{"formula": "clean RuAl(110)", "case": "surface Ru atom (bonded to H, 6 Al and 4 Ru, and to Si of the adsorbate; 0.1 Å above the adsorbate-free surface's top heavy atom; one of 2 alike) beside reacted SiH3(NMe2) (split into C2H7NSi (on Al and Ru) and 2 × H (on Ru)), adsorbate coverage of 1.00 per nm²", "xc": "RPBE ΔSCF on r²SCAN+rVV10 geometries", "remark": "its lab check passed, but had no case like this; other products may be lower", "ΔEB(Ru 3d5/2) relative to the substrate line [eV]": 0.26}